Simulation summary

crystal; symmetry; case; functional; remark; result
Cu4Ni2Sn3Sb3; R32, rhombohedral; (11-20) in-plane biaxial strain of +1%; PET-OMat-S (machine-learned potential); -; "energy relative to the unstrained cell 1.234 meV/atom; mean in-plane stress, positive in tension 1.082 GPa"
tiemannite (HgSe); -; -1% strain applied along the [111] axis; LDA; -; "energy relative to the unstrained cell 0.516 meV/atom; uniaxial stress, positive in tension -0.594 GPa"
Ba3Sr4O7; Immm, orthorhombic; -2.4% strain applied along the [001] axis; rigid-ion Morse (force field); -; "energy relative to the unstrained cell 2.481 meV/atom; uniaxial stress, positive in tension -1.764 GPa"
In2AlN3; P3m1, trigonal; -1% strain applied along the [0001] axis; PBEsol; -; "energy relative to the unstrained cell 1.228 meV/atom; uniaxial stress, positive in tension -2.653 GPa"
Ba2OsBiO6; R-3; -0.75% uniaxial strain along [1-100]; MACE-MPA-0 (machine-learned potential); "not the ground state; doubtful: the cells may differ in a second way, such as a distortion that only some of them made, so their differences needn't come from the stated change"; "energy relative to the unstrained cell 0.327 meV/atom; uniaxial stress, positive in tension 0.845 GPa"
Al3PSb2; Imm2, orthorhombic; (001) in-plane biaxial strain of +3%; PBEsol+D3; -; "energy relative to the unstrained cell 12.42 meV/atom; mean in-plane stress, positive in tension 2.469 GPa"
Mg4STe3; Cm, monoclinic; (001) in-plane biaxial strain of +1%; LDA; -; "energy relative to the unstrained cell 0.887 meV/atom; mean in-plane stress, positive in tension 0.471 GPa"
Ti6Ga2C; P4/mmm, tetragonal; -1% strain applied along the [001] axis; PET-MAD-S 1.6 (machine-learned potential); -; "energy relative to the unstrained cell 0.472 meV/atom; uniaxial stress, positive in tension -0.997 GPa"
beta-Lu2Si2O7; -; (100) in-plane biaxial strain of -1.5%; PBEsol+D3(BJ); -; "energy relative to the unstrained cell 3.176 meV/atom; mean in-plane stress, positive in tension -2.777 GPa"
HgZn2CdSSe3; Cm, monoclinic; (001) in-plane biaxial strain of +1.5%; Stillinger-Weber (force field); -; "energy relative to the unstrained cell 3.497 meV/atom; mean in-plane stress, positive in tension 1.521 GPa"
L12 TiPt3; Pm-3m; -1% uniaxial strain along [111]; PET-OMat-S (machine-learned potential); -; "energy relative to the unstrained cell 1.609 meV/atom; uniaxial stress, positive in tension -3.386 GPa"
NaAg4Br5; I4/mmm; -0.8% biaxial strain in the (001) plane; vdW-DF-C09; -; "energy relative to the unstrained cell 0.874 meV/atom; mean in-plane stress, positive in tension -0.771 GPa"
Ba2SrAs2; P-3m1, trigonal; (0001) in-plane biaxial strain of +0.75%; LDA; -; "energy relative to the unstrained cell 0.838 meV/atom; mean in-plane stress, positive in tension 0.556 GPa"
Mg4ZnS3Se2; R3m, rhombohedral; (0001) in-plane biaxial strain of +0.5%; vdW-DF-cx; -; "energy relative to the unstrained cell 0.381 meV/atom; mean in-plane stress, positive in tension 0.515 GPa"
delafossite CuInO2; R-3m, rhombohedral; sheared by +1.2% between the [0001] and [1-100] axes; WC; -; "energy relative to the unstrained cell 0.087 meV/atom; shear stress 0.168 GPa"
SiGe; Imm2, orthorhombic; (001) in-plane biaxial strain of -2.4%; Tersoff (force field); -; "energy relative to the unstrained cell 14.62 meV/atom; mean in-plane stress, positive in tension -4.367 GPa"
MgHg4STe4; I-4m2, tetragonal; +1.5% equibiaxial strain in (001), other strain components zero; PBEsol; -; "energy relative to the unstrained cell 4.079 meV/atom; mean in-plane stress, positive in tension 1.304 GPa"
HgTe; F-43m, cubic; -4.5% equibiaxial strain in (001), other strain components zero; r2SCAN; -; "energy relative to the unstrained cell 43.30 meV/atom; mean in-plane stress, positive in tension -4.832 GPa"
Ge3Si11; R3m, rhombohedral; +2.4% strain applied along the [1-100] axis; r2SCAN; -; "energy relative to the unstrained cell 6.089 meV/atom; uniaxial stress, positive in tension 3.928 GPa"
CaO; -; (111) in-plane biaxial strain of -3%; PBEsol; -; "energy relative to the unstrained cell 20.52 meV/atom; mean in-plane stress, positive in tension -8.096 GPa"
2H-YCuO2; P63/mmc; +1.2% shear strain between [11-20] and [1-100]; r2SCAN; -; "energy relative to the unstrained cell 0.422 meV/atom; shear stress 0.736 GPa"
B1 CaSe; -; +0.5% strain applied along the [111] axis; r2SCAN; -; "energy relative to the unstrained cell 0.132 meV/atom; uniaxial stress, positive in tension 0.375 GPa"
SiO2; C2, monoclinic; -2.4% equibiaxial strain in (010), other strain components zero; non-SCC DFTB (tight binding); -; "energy relative to the unstrained cell 4.755 meV/atom; mean in-plane stress, positive in tension -2.188 GPa"
In3BN3P; P3m1; +1% biaxial strain in the (11-20) plane; optB88-vdW; -; "energy relative to the unstrained cell 2.356 meV/atom; mean in-plane stress, positive in tension 2.479 GPa"